Computed values

HSE06 run on InGaZnO4 (P2/m, monoclinic), Ag_Ga, row-ordered Ga/Zn, charge state +1, S = 1/2, approximate Cs symmetry finished: net unpaired spin on all silver atoms combined = 0.13 electrons, net unpaired spin on all gallium atoms combined = -0.01 electrons, net unpaired spin on all indium atoms combined = 0.00 electrons, net unpaired spin on all oxygen atoms combined = 0.85 electrons, net unpaired spin on all zinc atoms combined = 0.03 electrons